Simulation summary

## KSbO2 (R-3m)
DFT-PBE results
mean atomic volume: 17.1 Å³/atom